First-principles data

* NaCrAs (No. 129): r2SCAN+rVV10 calculated bandgap energy 0.00 eV
* KBaGd₂ONI₄ (No. 12): r2SCAN+rVV10 total magnetic moment per atom 0.00 Bohr magnetons per atom